Calculated properties

According to DFT-r2SCAN, a dilute P solute in Ba2La3Si7 (Cmcm, orthorhombic) has a heat of solution of P of -1.40 eV, a heat of solution of P at saturation of 0.98 eV, a change of volume by one atom of P of -3.6 Å³ and an excess of the heat at saturation over that from the element of 2.38 eV. According to DFT-r2SCAN, Al2SiTe (P-3m1, trigonal) has a density of 3.26 g/cm³, an energy above competing phases of 53 meV/atom and a cohesive energy of 3.71 eV/atom.